Computed values

[r2SCAN] Zr5Sn3Se (P6_3/mcm, No. 193): compression modulus = 117 GPa
[r2SCAN] Pd7Cu (Fm-3m, No. 225): ρ_calc = 11.53 g cm⁻³, E_compound − E_competing phases = 0 meV atom⁻¹, E_coh = 4.10 eV/atom, total DOS at the Fermi energy = 1.20 per eV per atom
[PBEsol] Pd5InAs (P4/mmm, No. 123): line resistivity at 8 nm linewidth and 300 K (square cross-section) = 37.8 μΩ cm
[r²SCAN, for the best-conducting or the mean polarisation] Rh5Cu (P-3m1, No. 164), wavelength: 800, thickness: 10: lowest plasmon resonance energy (max-conductivity or avg. polarization) = 9.44 eV
[phonons alone in r²SCAN, at 300 K] LaRhP (I4_1md, No. 109): electron λ_mfp (300 K, r2SCAN, any SOC correction applied) = 3.1 nm, intrinsic (phonon-limited) resistivity ρ at 300 K = 71.68 μΩ cm
[r2SCAN] TiTa2Mo (Immm, No. 71): ΔHf = -0.1 eV/atom
[r²SCAN, with independent particles] ZrAuGa (P-6m2), gap: HSE06: film thickness required to reach an optical density of 3 at 193 nm = 44 nm, index of refraction of the film at 193 nm = 1.65, 193 nm k value of the film = 2.45
[r²SCAN+rVV10] MgHg2CdSe4 (I-42m): magnetic moment = 0.0 Bohr magnetons per atom
[r2SCAN] BeHfTe (Cmcm, No. 63): volume per atom = 21 Å³ per atom
[r²SCAN+rVV10] In2Se2S (I41md), (310) surface (remark: perhaps lowered by a distortion): surface energy σ = 0.5 J m⁻²
[r²SCANh] LuInO3 (Ibca): volume per atom = 13 Å³ per atom
[r2SCAN] Mn2CoAl (Fm-3m, No. 225): volume per atom = 13 Å³ per atom
[PBEsol] Al2SbAs (I-42d, No. 122), temperature: 300: κL in the highest-conductivity direction (BTE, PBEsol, 300 K) = 30.80 W m-1 K-1, PBEsol-BTE mean phonon thermal conductivity at 300 K neglecting phonon-isotope scattering = 30.34 W m-1 K-1, relative contribution of four-phonon processes to the scattering of heat-carrying modes at 300 K, from the Boltzmann transport equation with the PBEsol functional = 15.9 %, phonon mean free path at 50% cumulative lattice thermal conductivity at 300 K (BTE, PBEsol) = 377.2 nm, lattice thermal conductivity along the a axis at 300 K from the Boltzmann transport equation with the PBEsol functional = 30.80 W m-1 K-1, κph,b (300 K, PBEsol BTE) = 30.80 W m-1 K-1
[HSE06] NaGaS2 (I-42d, No. 122): computed band gap = 3.8 eV
[r2SCAN] Ti3WMo2B4 (Amm2, No. 38): volume per atom = 11 Å³ per atom
[r2SCAN] chalcopyrite copper gallium diselenide: computed band gap = 0.5 eV [experiment: band gap = 1.68 eV (chalcopyrite, 300 K)]